first transition state in the aqueous cleavage of the Si-O bond of Si(OH)-O at a corner of the cage Si4O6, whose other corners bear H (a cluster model of SiO2) by HF with H3O⁺, 3 further explicit waters, etchant at 1 mol/L, its parts already together, associative path; at this point: Si-F forms and H transfer by B3LYP-D4/C-PCM => Si–O_LG distance (LG: leaving group) 1.667 Å, magnitude of the imaginary wavenumber 160 cm⁻¹, silicon–fluorine separation along the forming bond 2.205 Å, bond angle between the attacking and departing groups 82 °
metathesis reaction Si(OCH3)4 + SiH2Cl2 → SiCl(OCH3)3 + SiH2ClOCH3 in the gas phase by ωB97X-D3(BJ) => length of the reacting Si–O bond in the first reactant 1.63 Å, Mayer bond order of the reacting Si-O bond in the first reactant 1.21, net charge on the Si atom in reactant 1 by Hirshfeld partitioning 0.55 e, r(Si-Cl) for the reacting bond of reactant 2 2.04 Å, Mayer bond index for the Si-Cl bond that reacts in the second reactant 1.18, Hirshfeld atomic charge q(Si) in the second reactant 0.35 e
third transition state in the aqueous cleavage of the Si-O bond of Si(OSiH3)3-OH (a cluster model of SiO2) by water, 3 further explicit waters, in pure water, associative path; at this point: H transfer by B3LYP-D4/C-PCM => Si–O_LG distance (LG: leaving group) 1.746 Å, magnitude of the imaginary wavenumber 423 cm⁻¹
third transition state in the aqueous cleavage of the Si-O bond of SiH2(OH)-OSiH3 (a cluster model of hydrogen silsesquioxane) by HF, 3 further explicit waters, etchant at 1 mol/L, associative path; at this point: Si-O breaks by B3LYP-D4/C-PCM => Si–O_LG distance (LG: leaving group) 2.590 Å, magnitude of the imaginary wavenumber 104 cm⁻¹
the second transition state in the aqueous cleavage of the Si-O bond of Si(OH)3-OPO(OH)2 (a cluster model of phosphosilicate glass) by water (helped by H3PO4), 3 further explicit waters, etchant at 1 mol/L, associative path; at this point: H transfer by B3LYP-D4/C-PCM => Si–O_LG distance (LG: leaving group) 1.836 Å, magnitude of the imaginary wavenumber 436 cm⁻¹
third saddle point along the reaction path for Si–O bond rupture by NH3 in water-solvated SiF3-OSiH3 (cluster model for SiO2), 3 further explicit waters, etchant at 1 mol/L, associative path; at this point: 2 H transfers by B3LYP-D4/C-PCM => Si–O_LG distance (LG: leaving group) 1.841 Å, magnitude of the imaginary wavenumber 540 cm⁻¹
second transition state in the aqueous cleavage of the Si-O bond of Si(NH2)(OH)2-OSiH3 (a cluster model of silicon oxynitride) by OH⁻, 3 further explicit waters, etchant at 1 mol/L, associative path; at this point: Si-O breaks by B3LYP-D4/C-PCM => Si–O_LG distance (LG: leaving group) 2.299 Å, magnitude of the imaginary wavenumber 180 cm⁻¹
first transition state in the aqueous cleavage of the Si-O bond of SiF3-OAs(OH)2 (a cluster model of arsenic-doped oxide) by water (helped by H3PO4), 3 further explicit waters, etchant at 1 mol/L, associative path; at this point: Si-O forms by B3LYP-D4/C-PCM => Si–O_LG distance (LG: leaving group) 1.599 Å, magnitude of the imaginary wavenumber 139 cm⁻¹, silicon–oxygen separation along the forming bond 2.288 Å, bond angle between the attacking and departing groups 81 °